Calculated properties

Compound & Space group & Theory & Result & experimental value \\
\hline
wurtzite aluminium antimonide & P6$_{3}$mc & DFT (r2SCAN) & elastic constant C$_{33}$ 119.4 GPa; elastic constant C$_{44}$ 25.56 GPa; Poisson's ratio ν$_{H}$ in the Hill approximation 0.261; calculated Vickers hardness (empirical relation) 4.792 GPa; longitudinal sound velocity v$_{l}$ (polycrystalline) 4.846 km s⁻¹; speed of sound (shear waves, polycrystal) 2.756 km s⁻¹ & AlSb (F-43m): longitudinal speed of sound = 4.85 km/s (298 K), transverse speed of sound = 2.84 km/s; AlSb (sphalerite, F-43m): Knoop hardness = 395 kgf/mm² (25 g load); AlSb (zincblende, F-43m): Poisson's ratio = 0.33 \\
rhombohedral ordered Mg$_{0.5}$Cd$_{0.5}$S & R3m & PBEsol+D3 & elastic constant C$_{33}$ 91.73 GPa; elastic constant C$_{44}$ 13.89 GPa; Poisson's ratio ν$_{H}$ in the Hill approximation 0.379; longitudinal sound velocity v$_{l}$ (polycrystalline) 4.871 km s⁻¹; speed of sound (shear waves, polycrystal) 2.150 km s⁻¹; elastic-constant Debye temperature T$_{D}$ 252.3 K & - \\
ScInN2 & P4/mmm & DFT (PBE) & elastic constant C$_{33}$ 275.5 GPa; elastic constant C$_{44}$ 125.6 GPa; Poisson's ratio ν$_{H}$ in the Hill approximation 0.240; longitudinal sound velocity v$_{l}$ (polycrystalline) 7.184 km s⁻¹; speed of sound (shear waves, polycrystal) 4.200 km s⁻¹; elastic-constant Debye temperature T$_{D}$ 600.1 K & - \\
trigonal Mg$_{2}$SrP$_{2}$ & P-3m1 & DFT (r2SCAN) & elastic constant C$_{33}$ 109.4 GPa; elastic constant C$_{44}$ 49.35 GPa & - \\